compound; space group; case; theory; remark; surface energy [J/m²]
Hf4C2AsS; P-6m2; (11-20) surface, 6.7 Å film; SevenNet-l3i5 (machine-learned potential); -; 1.7
titanium manganese antimonide (TiMnSb); P4/nmm, No. 129; (001) surface, d_slab = 12.1 Å; PET-OMat-S (machine-learned potential); -; 0.4
Hf2FeCu; P4/mmm; (110) surface, 8.8 Å film; HSE; doubtful: it includes the strain energy of another functional's geometry; 1.9
BaAgSn intermetallic; P2_13, No. 198; (001) surface, d_slab = 7.3 Å; r²SCAN; doubtful: it includes the strain energy of another functional's geometry; 0.5
NbRu3 intermetallic; I4/mmm, No. 139; (100) surface, d_slab = 5.8 Å; r²SCAN+SOC; doubtful: it includes the strain energy of another functional's geometry; 3.0
BaPt4In6 intermetallic; I-42m, No. 121; (001) surface, d_slab = 5.0 Å; r²SCAN+SOC; -; 1.0
EuCdPb intermetallic; P6_3mc, No. 186; (11-20) surface, d_slab = 10.0 Å; HSEsol; doubtful: it includes the strain energy of another functional's geometry; 0.8
ordered Ta0.5Nb1.5C(100) slab; Pmn2_1, No. 31; d_slab = 9.2 Å; LDA; doubtful: it includes the strain energy of another functional's geometry; 3.7